Calculated properties

PBEsol run on BaSrCaMg (Pm), 2 + 2 superlattice finished: mean distance from Ca to its 13 nearest neighbours = 4.012 Å, mean distance from Sr to its 13 nearest neighbours = 4.047 Å
PBEsol+SOC run on ReWTe4 (P-6m2, #187), 1 + 1 superlattice finished: density of states within about 0.4 eV of the Fermi level = 0.503 states/eV per atom, largest spin moment on one atom = 0.006 μB
WC run on BaMg2AuZn (I4mm) finished: density of states within about 0.4 eV of the Fermi level = 0.652 states/eV per atom
PBEsol run on Ta2Nb2C3 (R-3m), 2 + 2 superlattice finished: density of states within about 0.4 eV of the Fermi level = 0.322 states/eV per atom